According to DFT-r2SCAN, Al substituting for Ge (site 1 of 5) in Sn5Ge5Si2 (P3m1) (1 in 15) (remark: doubtful) has a net spin moment of the cell of 0.342 μB and a largest spin moment on one atom of 0.018 μB.
According to DFT-PBEsol, a neutral vacancy on the nitrogen sublattice (V_N) (next to 4 Al) in Al2GaN3 (I-4m2) (54-atom cell) has a net spin moment of the cell of 1 μB and a largest spin moment on one atom of 0.026 μB.
According to LDA+U, Br substituting for O (site 1 of 2) in FeSO4F (C2/c) (1 in 16) (remark: not the ground state) has a net spin moment of the cell of 19 μB and a largest spin moment on one atom of 4.164 μB.
According to DFT-HSE06, neutral antisite tantalum on the titanium sublattice (Ta_Ti) in TaTiO4 (P21/c) (36-atom cell) has a net spin moment of the cell of 6.976 μB.
At the DFT-PBEsol level, Nb substituting for Ge in ilmenite-type ZnGeO3 (R-3) (25% Nb) (remark: doubtful) shows a net spin moment of the cell of 0.366 μB and a largest spin moment on one atom of 0.174 μB.
According to DFT-r2SCAN, a neutral vacancy on the magnesium sublattice (V_Mg) in Zn2HgMgTe4 (P3m1) (32-atom cell) (remark: doubtful) has a net spin moment of the cell of 0.437 μB and a largest spin moment on one atom of 0.106 μB.
At the PBEsol+SOC level, tin substituting for silicon (Sn_Si) in copper metasilicate (Pmma) (1 in 6) (remark: not the ground state; doubtful: the moment doesn't fit the electron count, so bands are partly filled on this k-mesh) shows a net spin moment of the cell of 3.854 μB, a largest spin moment on one atom of 0.581 μB and a largest orbital moment on one atom, in size of 0.058 μB.
At the DFT-PBEsol level, a neutral H interstitial in V3MnGa2C2 (P3m1) (32-atom cell) (remark: doubtful) shows a net spin moment of the cell of 6.543 μB.
At the LMBJ level, Cl substituting for C (site 2 of 5) in SiC (P3m1) (1 in 20) (remark: doubtful) shows a net spin moment of the cell of 0.104 μB and a largest spin moment on one atom of 0.001 μB.
According to HSEsol, neutral interstitial thallium (Tl_i) in BiTlNaCs (R3m) (32-atom cell) (remark: doubtful) has a net spin moment of the cell of 0.958 μB.
According to PBEsol+SOC, magnesium substituting for molybdenum (Mg_Mo) in zinc molybdate (P2/c) (1 in 4) has a net spin moment of the cell of 3.999 μB, a largest spin moment on one atom of 0.673 μB and a largest orbital moment on one atom, in size of 0.011 μB.
According to DFT-r2SCAN, a neutral vacancy on the oxygen sublattice (V_O) (4-fold site) in barium metatantalate (P4/mmm) (36-atom cell) (remark: doubtful: the moment doesn't fit the electron count, so bands are partly filled on this k-mesh) has a net spin moment of the cell of 1.482 μB and a largest spin moment on one atom of 0.130 μB.
According to DFT-r2SCAN, cobalt substituting for copper (Co_Cu) (next to 2 Cu, 6 Ni and 4 Sn) in Sn2Cu3Ni3 (Pmmm) (1 in 12) (remark: doubtful) has a net spin moment of the cell of 1.925 μB and a largest spin moment on one atom of 1.565 μB.
At the r²SCAN+rVV10 level, cobalt substituting for lithium (Co_Li) in GaCaLiN2 (P21/c) (25% Co) shows a net spin moment of the cell of 2 μB and a largest spin moment on one atom of 1.750 μB.
At the DFT-r2SCAN level, a neutral F vacancy in K2RuF6 (P-3m1) (27-atom cell) (remark: doubtful) shows a net spin moment of the cell of 7 μB and a largest spin moment on one atom of 1.943 μB.
At the DFT-PBEsol level, a neutral N vacancy in HgZnC4N4S4 (P1) (28-atom cell) (remark: doubtful: it relaxed to a cell whose proportions differ from the given one's by over 8%) shows a net spin moment of the cell of 1 μB and a largest spin moment on one atom of 0.244 μB.
According to HISS, molybdenum substituting for vanadium (Mo_V) in a sheet of VSe5 (1 in 6) has a net spin moment of the cell of 5.49 μB and a largest spin moment on one atom of 1.607 μB.
At the DFT-r2SCAN level, In substituting for Ge (6-fold site) in CaGe2O5 (Pbam) (1 in 8) shows a net spin moment of the cell of 1 μB and a largest spin moment on one atom of 0.216 μB.
According to PBEsol+SOC, copper substituting for magnesium (Cu_Mg) in Mg2SrF6 (P-31m) (1 in 6) has a net spin moment of the cell of 0.996 μB, a largest spin moment on one atom of 0.723 μB and a largest orbital moment on one atom, in size of 0.060 μB.
According to DFT-HSE06, phosphorus substituting for sulfur (P_S) in uranium oxysulfide (P4/nmm) (1 in 8) has a net spin moment of the cell of 15 μB and a largest spin moment on one atom of 1.687 μB.
At the optB88-vdW+U level, lithium substituting for magnesium (Li_Mg) (site 3 of 3) in ZnMg3O4 (C2/m) (1 in 12) shows a net spin moment of the cell of 0.989 μB and a largest spin moment on one atom of 0.177 μB.
According to DD-r²SCANH, tellurium substituting for bromine (Te_Br) (site 3 of 6) in GaRbBr6 (P1) (1 in 18) has a net spin moment of the cell of 1 μB and a largest spin moment on one atom of 0.627 μB.
According to DFT-HSE06, magnesium substituting for vanadium (Mg_V) in V2ZnO4 (I41/amd) (1 in 8) has a net spin moment of the cell of 1 μB and a largest spin moment on one atom of 1.596 μB.
At the EV93 level, Mo substituting for Si in Cu2HgSiS4 (Pmn21) (1 in 4) shows a net spin moment of the cell of 2.003 μB and a largest spin moment on one atom of 1.402 μB.
According to DFT-HSE06, neutral interstitial titanium (Ti_i) in TiZrGe4O12 (C2) (36-atom cell) (remark: doubtful: two programs disagree under PBEsol) has a net spin moment of the cell of 0.000 μB.
At the r²SCAN+rVV10 level, Mn substituting for Ag in LaAgO (P4/nmm) (1 in 8) (remark: doubtful: the moment doesn't fit the electron count, so bands are partly filled on this k-mesh) shows a net spin moment of the cell of 5.33 μB and a largest spin moment on one atom of 4.597 μB.
According to DFT-PBEsol, tin substituting for aluminum (Sn_Al) in AlAgSiO4 (I-4) (1 in 5) (remark: doubtful) has a net spin moment of the cell of 0.469 μB and a largest spin moment on one atom of 0.108 μB.
At the r²SCAN+D3(BJ) level, Y substituting for Ca in Ca2B2SiO7 (P-421m) (1 in 8) shows a net spin moment of the cell of 1 μB and a largest spin moment on one atom of 0.265 μB.
According to HSE06+D3(BJ), tantalum substituting for zirconium (Ta_Zr) in PtSnZrS6 (P3m1) (1 in 4) (remark: doubtful) has a net spin moment of the cell of 0.500 μB and a largest spin moment on one atom of 0.159 μB.
At the DFT-r2SCAN level, a neutral vacancy on the nitrogen sublattice (V_N) (site 7 of 8) in SnGeSi4N8 (Pm) (28-atom cell) shows a net spin moment of the cell of 0.999 μB and a largest spin moment on one atom of 0.194 μB.
At the DFT-r2SCAN level, thallium substituting for cadmium (Tl_Cd) (site 1 of 5) in Cd5STe4 (Cm) (1 in 15) (remark: doubtful) shows a net spin moment of the cell of 0.111 μB and a largest spin moment on one atom of 0.019 μB.
According to r²SCAN+D4, a neutral H interstitial in Ga3AlAs2Sb2 (P1) (32-atom cell) (remark: doubtful: the moment doesn't fit the electron count, so bands are partly filled on this k-mesh) has a net spin moment of the cell of 0.667 μB and a largest spin moment on one atom of 0.049 μB.